ordered CdSe₀.₂Te₀.₈ (I4̄m2), (100) surface, slab thickness = 9.1 Å
functional: MACE-MPA-0 (machine-learned potential)
E_surf: 0.2 J/m2

In₃Ga₂Sn₂ (C2/m), (100) surface, slab thickness = 5.1 Å
functional: MS0
remark: doubtful: it includes the strain energy of another functional's geometry
E_surf: 0.4 J/m2

Fe₂GeO₅ (Cmcm), (001) surface, slab thickness = 9.4 Å
functional: rigid-ion Morse (force field)
E_surf: 2.3 J/m2

La₃AuGa₃Ge₂ (P6̄2m), (101̄0) surface, slab thickness = 12.6 Å
functional: GGA-PBEsol
E_surf: 0.9 J/m2

TiW₃ (Fm3̄m), (110) surface, slab thickness = 6.7 Å
functional: EAM (force field)
E_surf: 2.2 J/m2

Rh₃Al₄ (R3̄m), (0001) surface, slab thickness = 13.4 Å
functional: HISS
remark: doubtful: it includes the strain energy of another functional's geometry
E_surf: 1.6 J/m2

orthorhombic lanthanum vanadium trioxide, (100) surface, slab thickness = 8.2 Å
functional: HSE
remark: not the ground state; doubtful: it includes the strain energy of another functional's geometry
E_surf: 1.2 J/m2

elemental rhodium (R3̄m), (0001) surface, slab thickness = 19.6 Å
functional: r2SCAN+SOC
E_surf: 2.1 J/m2

Rb₃OI (P6₃/mmc), (112̄0) surface, slab thickness = 11.6 Å
functional: GGA-PBEsol
E_surf: 0.1 J/m2

MnCr2WO8 (Cmmm), (100) surface, 9.5 Å film
functional: WC
remark: not the ground state; doubtful: it includes the strain energy of another functional's geometry
E_surf: 1.2 J/m2

RhSbS (P2₁3), (001) surface, slab thickness = 12.0 Å
functional: LDA
remark: doubtful: it includes the strain energy of another functional's geometry
E_surf: 1.3 J/m2

Nb4VIr5 (P4/mmm), (110) surface, 4.0 Å film
functional: GGA-PBEsol
E_surf: 3.0 J/m2

Ta2Ni3 (P4/nmm), (100) surface, 6.3 Å film
functional: HSE
remark: doubtful: it includes the strain energy of another functional's geometry
E_surf: 3.1 J/m2

praseodymium chromate(V) (I4₁/amd), (100) surface, slab thickness = 3.6 Å
functional: GGA-PBEsol
E_surf: 0.6 J/m2

Sr₂AlO₄ (I4/mmm), (001) surface, slab thickness = 6.2 Å
functional: HSE
remark: doubtful: it includes the strain energy of another functional's geometry
E_surf: 0.6 J/m2

ThRh2B2C (I4/mmm), (100) surface, 3.8 Å film
functional: GGA-PBEsol
E_surf: 2.3 J/m2